Computed values

Q: What does harmonic transition-state theory on rev-vdW-DF2 give for the reaction Ti(CH3)(Cp)* → Ti(Cp)* + CH3* on Si-terminated C49-TiSi2(021) (axes a < c < b) (remark: this method missed its lab check on barriers)?
A: The decadic logarithm of the forward rate coefficient in s⁻¹ at 200 °C is 9.6, the decadic logarithm of the forward rate coefficient in s⁻¹ at 300 °C is 10.1, the decadic logarithm of the forward rate coefficient in s⁻¹ at 400 °C is 10.5 and the base-10 logarithm of the per-site reverse rate constant in s⁻¹ at 300 °C and unit coverages is -1.1.

Q: What does HSE06 ΔSCF on r²SCAN geometries give for an O atom (of a hydroxyl; neighbours Zn at 2.14 Å (which has 5 O), In at 2.17 Å (6 O), In at 2.22 Å (6 O); H at 0.980 Å; 0.98 Å from the defect) at interstitial H (charge +1; as a hydroxyl; nearest metals In at 2.6 Å, In at 2.6 Å, Zn at 2.7 Å, Zn at 2.8 Å and Zn at 3.0 Å) in a-InZnO (In:Zn = 2:1) (remark: a learned potential made the glass; includes a lasting rearrangement of the glass; without the cell's charged background, about 0.2 eV higher per unit of positive charge)?
A: The O 1s core-level binding energy shift relative to the O average in the defect-free film is 1.89 eV.

Task: estimate the r²SCAN result for an O atom (bonded to 1 In and 2 Ga; 3.63 Å from the defect) at interstitial H (charge -1; as a hydroxyl; nearest metals Ga at 2.3 Å, Ga at 2.4 Å, In at 2.6 Å, Ga at 2.8 Å and Ga at 3.0 Å) in amorphous In-Ga oxide (In:Ga = 1:5) (remark: such values missed their lab check; a learned potential made the glass; metals trap two of the electrons, and in HSE06 such forms are almost never as stable as charge +1).
Answer: electric quadrupole coupling constant C_Q of the O-17 nucleus 6.32 MHz and η (EFG) 0.53

Task: estimate the PBE0-D3(BJ)//ωB97X-D3(BJ) result for the gas-phase dissociative ionization e⁻ + RuCpCl → RuCl + Cp⁺ + 2 e⁻ (remark: not checked against measurements).
Answer: thermochemical threshold at 0 K 12.52 eV